Computed values

At the HISS level, Ti on Hf's site in monoclinic HfO2 [P21/c] (net spin 0 μB at charge 0 and 1 μB at charge -1) (remark: such barriers missed their lab check, and real ones can be far lower) shows a classical thermal barrier for electron capture from the 1D configuration-coordinate model, starting charge state 0 of 0.49 eV and a Marcus barrier height for electron trapping at the defect with charge 0 of 0.52 eV.